Calculated properties

Compound & Symmetry & System & Theory & Remark & Result \\
\hline
W2ReO9 & Cmmm & neutral O vacancy (site 2 of 4), 24-atom cell & r²SCAN & - & N(E) within ~0.4 eV of E$_F$ 0.298 states/eV per atom \\
hexagonal SnSi & P6$_3$/mmc & - & OFR2 & doubtful: it includes the strain energy of another functional's geometry & enthalpy of formation 0.10 eV/atom \\
trigonal In$_2$GaAl$_3$P$_6$ & P3m1 & neutral phosphorus vacancy (site 1 of 6), 36-atom cell & CAM-B3LYP & doubtful & calculated maximum bandgap in the neighbourhood of the Fermi energy 0.967 eV; total spin moment per cell 1 Bohr magnetons \\
Ca4FeO5 & I4/m & (110) surface, 10.4 Å film & r²SCAN & - & surface energy γ 1.10 J/m2 \\